* PmYbS$_{3}$ (No. 63): r2SCAN magnitude of the Yb spin magnetic moment with spin-orbit coupling, excluding Pm 4f moments 0.63 Bohr magnetons